Task: estimate the r2SCAN meta-GGA result for PbTi2GeO6 (R3).
Answer: piezoelectric d coefficient for hydrostatic loading 38.0 pC/N, minimum principal strain per unit electric field along the polar axis 0.0 pC/N, largest shear piezoelectric strain constant 58.8 pC/N and maximum thickness-shear electromechanical coupling coefficient k² 15.4 %

Task: estimate the r2SCAN meta-GGA result for Y₂Bi₂O₇ (P2₁, no. 4).
Answer: piezoelectric d coefficient for hydrostatic loading 11.4 pC/N, minimum principal strain per unit electric field along the polar axis -4.9 pC/N, largest shear piezoelectric strain constant 15.8 pC/N and maximum thickness-shear electromechanical coupling coefficient k² 5.6 %